DFT results

Task: estimate the DFT (PBEsol) result for La3Bi2Te (#71).
Answer: ΔH_f -1.27 eV/atom

Task: estimate the vdW-DF-C09 result for Co2Pt2Al (#12) (remark: doubtful: it includes the strain energy of another functional's geometry).
Answer: ΔH_f -0.38 eV/atom

Task: estimate the r2SCAN meta-GGA result for BeCd2Zn5Se8 (#160).
Answer: ΔH_f -0.79 eV/atom

Task: estimate the r2SCAN+rVV10 result for CsCu3S2 (#12).
Answer: ΔH_f -0.63 eV/atom

Task: estimate the DFT-LDA result for Pb4CdTe5 (#71) (remark: doubtful: it includes the strain energy of another functional's geometry).
Answer: ΔH_f -0.34 eV/atom

Task: estimate the DFT (PBEsol) result for In6GaP3As4 (#160).
Answer: ΔH_f -0.21 eV/atom

Task: estimate the DFT-LDA result for Ga3AlAsSb3 (#25).
Answer: ΔH_f -0.20 eV/atom

Task: estimate the vdW-DF2 result for Au5GeSb (#123).
Answer: ΔH_f 0.06 eV/atom

Task: estimate the PET-OMAD-S (machine-learned potential) result for In5AlGa2N8 (#8).
Answer: ΔH_f -0.29 eV/atom

Q: What does HSE06 hybrid DFT give for Nb5Fe (P4/mmm)?
A: The ΔH_f is 0.05 eV/atom.

Task: estimate the DFT-LDA result for ordered Mg0.2Cd0.8S (#160).
Answer: ΔH_f -0.86 eV/atom

Q: What does HSE06 hybrid DFT give for RbRaF6 (#200)?
A: The ΔH_f is -1.72 eV/atom.

Q: What does PET-MAD-S 1.6 (machine-learned potential) give for ZrNbN2 (#59)?
A: The ΔH_f is -1.55 eV/atom.

Task: estimate the HSE06 hybrid DFT result for Ba4Zr3PbO12 (#229).
Answer: ΔH_f -2.99 eV/atom

Q: What does DFT (PBEsol) give for AlNbO4 (C2/c)?
A: The ΔH_f is -2.89 eV/atom.

Q: What does r2SCAN meta-GGA give for CaLa3Pd2Zn4 (#5)?
A: The ΔH_f is -0.52 eV/atom.

Q: What does HSE06 hybrid DFT give for CuNbAl2 (#123)?
A: The ΔH_f is -0.42 eV/atom.

Task: estimate the r2SCAN+D3(BJ)-ATM result for NaAg3ZrSe4 (#215) (remark: doubtful: it includes the strain energy of another functional's geometry).
Answer: ΔH_f -0.80 eV/atom

Q: What does DFT-LDA give for AgAlSiS4 (#82)?
A: The ΔH_f is -0.81 eV/atom.

Q: What does DFT (PBEsol) give for ordered CuS0.5Te0.5 (#160)?
A: The ΔH_f is -0.10 eV/atom.

Task: estimate the r2SCAN-L result for InAl2As3 (#156).
Answer: ΔH_f -0.49 eV/atom

Task: estimate the r2SCAN meta-GGA result for K2SbBr5 (#5).
Answer: ΔH_f -1.43 eV/atom

Q: What does GAM give for CsKSb2SSe3 (#1)?
A: The ΔH_f is -0.65 eV/atom.

Q: What does AM05 give for Ag4SiGeSe6 (#8) (remark: doubtful: it includes the strain energy of another functional's geometry)?
A: The ΔH_f is -0.18 eV/atom.

Q: What does r2SCAN+D4 give for BaSrGa4O8 (#162)?
A: The ΔH_f is -2.48 eV/atom.

Q: What does DFT (PBEsol) give for BaZnCuSi (#160)?
A: The ΔH_f is -0.25 eV/atom.

Q: What does DFT (PBEsol) give for ScTaN2O (Ima2)?
A: The ΔH_f is -1.93 eV/atom.

Q: What does HSE06 hybrid DFT give for MoZn2Al (#123)?
A: The ΔH_f is -0.08 eV/atom.

Q: What does HSE06 hybrid DFT give for Li3Sc3Ag3AlGa2 (#44)?
A: The ΔH_f is -0.39 eV/atom.

Task: estimate the RPA@r2SCAN result for MgPd2O3 (#71) (remark: doubtful: it includes the strain energy of another functional's geometry).
Answer: ΔH_f -1.00 eV/atom

Task: estimate the DFT (PBEsol) result for MgCd3STe3 (#156).
Answer: ΔH_f -0.57 eV/atom

Task: estimate the r2SCAN meta-GGA result for CaPdBi2O6 (#146).
Answer: ΔH_f -1.43 eV/atom